La₄FeIr₅ (Pmna)
functional: DFT (r2SCAN)
net spin moment: 0.00 μB per atom

LiY₄AlSi₂ (C2/m)
functional: DFT (r2SCAN)
calculated Eg: 0.00 eV

Fe2MnAl (I4/mmm), (001) surface, slab: large
functional: DFT (r2SCAN)
adsorption energy E_ads of N at the r2SCAN level: -1.70 eV
adsorption energy E_ads of O at the r2SCAN level: -1.64 eV
difference in adsorption energies (N minus O) at the r²SCAN level: -0.06 eV

CoGa₂ (P4/mmm)
functional: DFT (r2SCAN)
net spin moment: 0.02 μB per atom

Cs₂BaZn₄Ga₄Sb₈O₃₂ (P1)
functional: hybrid DFT (HSE06)
calculated direct band gap: 3.38 eV

cubic perovskite KMgF₃
functional: r²SCAN+rVV10
formation energy per atom: -3.65 eV per atom

SiAs₂O₅ (Pbcm)
functional: HSEsol
calculated direct band gap: 5.35 eV
calculated band gap including spin-orbit coupling: 5.17 eV
density: 3.34 g/cc
E_hull (compound itself excluded from the hull): 34 meV/atom

BaMg₆Al₆Ti₂O₂₀ (R3̄)
functional: r²SCANh
formation energy per atom: -3.20 eV per atom

(CO₂)(TeF₆) (P1̄), (112) surface plane
functional: r²SCAN+rVV10
surface energy per unit area: 0.11 J m-2

CaZn₂As₂ (P3̄m1)
functional: r²SCAN+rVV10
calculated Eg: 0.88 eV

CaRu₂B₂ (Fddd)
functional: DFT (r2SCAN)
V/N: 14.5 A^3/atom

BaDyCuTe₃ (Cmcm)
functional: hybrid DFT (HSE06)
remark: 4f levels left out
calculated Eg: 1.11 eV

ScPt₂Cd (Fm3̄m)
functional: DFT (r2SCAN)
net spin moment: 0.00 μB per atom

Cs₈Sn₇PoI₈O₄₈ (C2)
functional: r²SCANh
net spin moment: 0.00 μB per atom

InN (P63mc)
functional: hybrid DFT (HSE06)
calculated direct band gap: 0.53 eV
calculated band gap including spin-orbit coupling: 0.52 eV
lab value: InN (phase not stated): band gap 0.7 eV (typical value); InN (wurtzite, P63mc): band gap 0.7 eV (298 K, approximate)

ThHf₂O₆ (C2/m)
functional: DFT (r2SCAN)
formation energy per atom: -3.87 eV per atom

Gd₁₂Ga₄O₂₃ (Pm)
functional: hybrid DFT (HSE06)
calculated Eg: 3.50 eV

Zr₂₀Sb₁₂N₃Te (P3̄1m)
functional: DFT (r2SCAN)
G-modulus: 60 GPa
elastic modulus (E): 153 GPa

CuSe(112̄0) slab (P6₃mc)
functional: DFT (r2SCAN)
surface energy per unit area: 0.47 J m-2

GdFeSc₃₀Te₁₆Se₃₂ (Pmm2)
functional: hybrid DFT (HSE06)
calculated Eg: 1.22 eV

ScAlP₂ (P3m1)
functional: DFT (r2SCAN)
V/N: 20.2 A^3/atom

Li₂Ga₂Ge₂Si₈Se₃ (P3̄m1)
functional: r²SCAN+rVV10
V/N: 21.1 A^3/atom

CoRuGa2 (Fm-3m), (331) surface
functional: DFT (r2SCAN)
surface energy per unit area: 1.77 J m-2

SrTh(BO₃)₂ (Pmn2₁)
functional: hybrid DFT (HSE06)
optical dielectric constant: 3.23
frequency of the softest optical mode at the Brillouin-zone center: 53 cm^-1
highest optical phonon frequency for q → 0 including the nonanalytic term: 1445 cm^-1

Hf₃CO₄ (Pnma)
functional: DFT (r2SCAN)
density: 11.61 g/cc
E_hull (compound itself excluded from the hull): 275 meV/atom
cohesive energy per atom: 7.61 eV per atom

MgZr2NbCN3 (P4/mmm)
functional: a learned potential, on a structure that the potential relaxed and DFT didn't
volume after relaxation with a machine-learning interatomic potential instead of DFT: 11.32 A^3/atom
MLFF formation energy E_form of the MLFF-optimised structure without DFT re-optimisation: -1.376 eV per atom
ΔE_MLIP vs. competing phases (MLIP-relaxed, not DFT-relaxed): 65 meV/atom

Co₃Ru₃In₂Al₄ (P4/mmm)
functional: DFT (r2SCAN)
density: 8.33 g/cc
E_hull (compound itself excluded from the hull): 118 meV/atom
cohesive energy per atom: 4.72 eV per atom
DOS at the Fermi level: 0.31 per eV per atom

Ca₁₂Hf₅GeO₂₄ (P1̄)
functional: DFT (r2SCAN)
bulk modulus K: 137 GPa

NiPd₃Cu₂In₂ (Fmmm)
functional: DFT (r2SCAN)
density: 10.36 g/cc
E_hull (compound itself excluded from the hull): 58 meV/atom
cohesive energy per atom: 4.00 eV per atom
DOS at the Fermi level: 0.23 per eV per atom

Hg₃Zr₂Ti₃Br₁₀ (Cm)
functional: the study of doping limits (r²SCAN+rVV10, against HSE06's band edges)
p-type doping limit relative to the valence band maximum: -0.57 eV

La₂SiF₂ (P3̄m1)
functional: r²SCAN+rVV10
density: 5.17 g/cc
E_hull (compound itself excluded from the hull): 90 meV/atom
cohesive energy per atom: 5.69 eV per atom

MgV₂Si₂₁O₄₈ (C2)
functional: derived from HSE06, and from the study of self-trapping (r²SCAN+rVV10, with the carrier's self-interaction removed), with any spin-orbit correction
calculated energy gap, corrected for any spin-orbit coupling, minus the depth of the self-trapped hole (STH) state measured from the VBM: 1.62 eV